Calculated properties

formula & symmetry & system & functional & average DOS within approximately ±0.4 eV of the Fermi level [states/eV per atom] \\
\hline
Pt & Fm-3m & Sn substituting for Pt, 1 in 27 & r2SCAN+rVV10 & 1.265 \\